CsTmS$_{2}$ (space group P6$_{3}$/mmc) was studied in self-consistent phonons (a learned potential corrected by PBEsol, on DFT's structure as the potential relaxed it when warm), where its volume at 300 K by SCPH in a potential corrected to PBEsol equals 27.41 Å³ per atom and its anharmonicity σ at 300 K by SCPH as relaxed by a learned potential corrected to PBEsol equals 0.24.